Calculated properties

Compound & Symmetry & Theory & Remark & Mixing energy relative to CsCdCl$_{3}$ and CsCdBr$_{3}$ in the Pm-3m structure [meV/atom] \\
\hline
CsCdBr$_{2}$Cl & P4/mmm & LAK & doubtful: the cell and its end members may not have kept one structure & 4.025 \\